Computed values

Task: estimate the DFT-r2SCAN result for HfCo8 (I4/mmm) (spins alternating (001) planes).
Answer: density of electronic states g(E) within roughly 0.4 eV on either side of the Fermi level 1.395 states/eV per atom and largest atomic spin magnetic moment 1.435 Bohr magnetons

Q: What does DFT-r2SCAN give for YC (Cmcm)?
A: The formation energy from the elements is -0.10 eV per atom.

Q: What does DFT-HSE06 give for SrCuCrS3 (Cmcm) (spins up-up-down)?
A: The largest atomic spin magnetic moment is 3.032 Bohr magnetons.

Task: estimate the MGGAC result for ScInS2 (P63/mmc) (+1% biaxial strain in the (10-10) plane, other dimensions held).
Answer: electron band mass 0.44 m_0

Q: What does TPSS give for NbCu2 (P6/mmm)?
A: The density of electronic states g(E) within roughly 0.2 eV on either side of the Fermi level is 0.311 states/eV per atom and the Fermi-surface average of v_F is 5.430 10⁵ m/s.

Q: What does HSE06+D3(BJ) give for AgF2 (Cmce) (+1% biaxial strain in the (010) plane)?
A: The density of electronic states g(E) within roughly 0.2 eV on either side of the Fermi level is 0.379 states/eV per atom, the strain energy is 1.084 meV atom⁻¹ and the average in-plane stress (tensile positive) is 1.261 GPa.

Q: What does MACE-MPA-0 (machine-learned potential) give for WMoSi3C5 (R3m)?
A: The formation energy from the elements is 0.09 eV per atom.

Q: What does PET-OMat-S (machine-learned potential) give for SrPt2B2 (Fddd)?
A: The volume per atom is 16.4 Å³/atom.

Task: estimate the MACE-MPA-0 (machine-learned potential) result for hexagonal MnFeGe (+3% uniaxial strain along [1-100]).
Answer: volume per atom 12.6 Å³/atom

Q: What does DFT-r2SCAN give for HfMn3Ga8 (P3m1)?
A: The density of electronic states g(E) within roughly 0.4 eV on either side of the Fermi level is 0.393 states/eV per atom, the DOS spin polarization near E_F is -9.87 % and the largest atomic spin magnetic moment is 3.969 Bohr magnetons.

Task: estimate the DFT-PBEsol result for Ag3Ni2F7 (I4/mmm) (at 16 GPa).
Answer: net magnetization 0.33 μB per atom

Task: estimate the DFT-r2SCAN result for PtCoGeSi (Pm).
Answer: calculated band gap 0.00 eV

Q: What does r²SCAN+rVV10 give for PbGe3Se6 (Pm) (+2.25% shear strain between [100] and [010])?
A: The nearest-neighbor distance averaged over all atoms is 2.570 Å, the minimum first-shell distance around Se is 2.456 Å and the longest Se–X distance (X = first-shell neighbor) is 3.542 Å.

Task: estimate the DFT-r2SCAN result for TaIr3Al2 (P4/mmm) (at 10 GPa).
Answer: unit-cell parameter a 2.884 Å, unit-cell parameter c 9.890 Å, volumetric mass density 16.38 g/cm3, nearest-neighbor distance averaged over all atoms 2.585 Å, minimum first-shell distance around Al 2.544 Å and longest Al–X distance (X = first-shell neighbor) 2.553 Å

Q: What does PET-OMat-S (machine-learned potential) give for Sr3SnTe4 (Pmm2) (+1% uniaxial strain along [001])?
A: The volume per atom is 37.3 Å³/atom.

Q: What does OFR2 give for In5AsAlP7 (R3m) (-1% biaxial strain in the (0001) plane)?
A: The density of electronic states g(E) within roughly 0.4 eV on either side of the Fermi level is 0.162 states/eV per atom.